First-principles data

| Compound | Symmetry | Case | Functional | Closest chromium–nitrogen distance, charge state -1 [angstrom] | Magnitude of the Cr displacement from its lattice site for defect charge -1 [angstrom] | Closest chromium–nitrogen distance, charge state -2 [angstrom] | Magnitude of the Cr displacement from its lattice site for defect charge -2 [angstrom] | Closest chromium–nitrogen distance, charge state -4 [angstrom] | Magnitude of the Cr displacement from its lattice site for defect charge -4 [angstrom] |
|---|---|---|---|---|---|---|---|---|---|
| CN4Si2 | Aea2 | Cr-for-Si substitution | DD-RSH-CAM | 1.93 | 0.24 | 2.02 | 0.34 | 2.04 | 0.60 |